DFT results

[r2SCAN+rVV10] O vacancy near the interface of amorphous HfO2 on single-layer WSe2, 3.5 Å deep in the a-HfO2 layer measured from interface 2, bonded to 4 Hf (remark: one site in one model; shallow levels aren't counted; a lower structure may be missing): q (stable for all EF in the 1L-WSe2 gap) = 2 e